DFT results

Q: What does TASK give for Sc on Al's site near the interface of amorphous Al2O3 on amorphous InGa3Zn2O8 (0.1 Å into the amorphous InGa3Zn2O8 from interface 1, at a site bonded to 5 O) (remark: one site in one model; shallow levels aren't counted)?
A: The stable charge across the gap of amorphous InGa3Zn2O8 is 0.00 e.